Crystal, Case, Theory, Remark, ⁹⁹Tc principal hyperfine coupling constant of smallest magnitude [MHz], Middle-magnitude principal component of the technetium-99 hyperfine interaction [MHz], ⁹⁹Tc principal hyperfine coupling constant of largest magnitude [MHz], ⁹⁹Tc isotropic HFCC from core polarisation alone [MHz]
baddeleyite-type HfO2, "Tc dopant on a Hf site, charge 0, spin 3/2, about C1 symmetry, nucleus: Tc with 6 O at 1.93 to 2.16 Å, part of the defect and with the most spin", HSE06, "transition-metal guests' couplings missed their lab check; the orbital term is left out, and may be large", -328, -346, -358, -80.4